DFT results

Within r2SCAN, Cd2MgZn3S6 [Pm] is found to have an effective mass of electrons of 0.20 m₀.
Sr2NF [Fd-3m] was studied in OFR2, where its effective mass of electrons equals 0.36 m₀.
S [P21/c] (at a pressure of 8 GPa) was studied in rev-vdW-DF2 (remark: doubtful), where its effective mass of electrons equals 1.15 m₀.
Within r2SCAN+SOC, Hg2PbZn3S6 [P1] is found to have an effective mass of electrons of 0.27 m₀.
Ag2SrS2 [I41/amd] (under uniaxial strain of +0.75% in the [100] direction) was studied in r2SCAN, where its effective mass of electrons equals 0.28 m₀.
Within PBEsol, Cu3PSe4 [Pmn21] (-3% biaxial strain in the (001) plane, other dimensions held) (remark: doubtful: the gap is so narrow that the bands may be inverted) is found to have an effective mass of electrons of 0.06 m₀.
CaTlSbBr6 [P312] was studied in PBEsol (remark: doubtful), where its effective mass of electrons equals 1.08 m₀.
Pb5Se4Te [R3m] was studied in r2SCAN, where its effective mass of electrons equals 0.63 m₀.
Within r2SCAN, CuAg4Cl5 [R3m] (remark: doubtful: it relaxed to a cell whose proportions differ from the given one's by over 8%) is found to have an effective mass of electrons of 0.30 m₀.
Within r2SCAN, C6H6GaIO2 [P-1] is found to have an effective mass of electrons of 2.62 m₀.
Within r2SCAN+rVV10, In2SSeTe [Pm] is found to have an effective mass of electrons of 0.14 m₀.
W4Te3Se5 [Cm] was studied in GLLB-SC (remark: doubtful), where its effective mass of electrons equals 0.52 m₀.
C10H10FeN4O10 [P-1] (at 4.5 GPa) was studied in optB88-vdW (remark: doubtful: the gap is so narrow that the bands may be inverted), where its effective mass of electrons equals 3.34 m₀.
Within LDA, PdK2Se2 [Cmc21] is found to have an effective mass of electrons of 0.60 m₀.
TiGeO4 [I-4] was studied in HSE06, where its effective mass of electrons equals 2.29 m₀.
Al3GaIn3P7 [R3m] (under biaxial strain of +1% in the (0001) plane) was studied in PBEsol, where its effective mass of electrons equals 0.14 m₀.
La2LiO3H [Immm] (under +1.5% shear between [100] and [010]) was studied in HSE06, where its effective mass of electrons equals 0.58 m₀.
Co4As4Te3Se [R3] was studied in PBEsol (remark: doubtful: two programs disagree under PBEsol), where its effective mass of electrons equals 0.52 m₀.
CFN [Pmmn] (at a pressure of 1.5 GPa) was studied in LAK, where its effective mass of electrons equals 0.66 m₀.
Within r2SCAN, PbCd4S3Te2 [Cm] is found to have an effective mass of electrons of 0.47 m₀.
Within HSE06, CdNa4As2 [R-3m] (under biaxial strain of -1.2% in the (0001) plane) is found to have an effective mass of electrons of 0.17 m₀.
Al3B2P5 [I-4m2] (on the lattice of Al3B2As5) was studied in HSE06, where its effective mass of electrons equals 0.38 m₀.
Ag5Se2Cl [C2/m] (+2.4% biaxial (001) strain at constant perpendicular cell length) was studied in r2SCAN, where its effective mass of electrons equals 0.23 m₀.
Within HISS+SOC, TiHfS4 [P-3m1] is found to have an effective mass of electrons of 0.95 m₀.
Within r2SCAN+D3(BJ), SiSe2 [P-3m1] (+0.75% biaxial strain in the (0001) plane) is found to have an effective mass of electrons of 0.32 m₀.
Within HSE06, CdMgS2 [P3m1] (+2% biaxial (10-10) strain at constant perpendicular cell length) is found to have an effective mass of electrons of 0.22 m₀.
Within GAM, MgGeIn2Sb2O8 [Cm] (in the MgGeAl2In2O8 lattice) is found to have an effective mass of electrons of 0.58 m₀.
Within r2SCAN, NaYCo4O8 [F-43m] (-3% biaxial strain in the (001) plane, other dimensions held) (remark: doubtful) is found to have an effective mass of electrons of 1.02 m₀.
Within AM05, Zn5HgS5Se [P3m1] is found to have an effective mass of electrons of 0.14 m₀.
Within LDA, AgAlSiTe4 [I-4] (+0.8% uniaxial strain along [001]) is found to have an effective mass of electrons of 0.49 m₀.
TaPb2ScO6 [P4/mbm] was studied in r2SCAN (remark: doubtful), where its effective mass of electrons equals 0.46 m₀.
Within PBEsol, In2Al3P2Sb3 [Cm] (in the Al3In2As2Sb3 lattice) is found to have an effective mass of electrons of 0.06 m₀.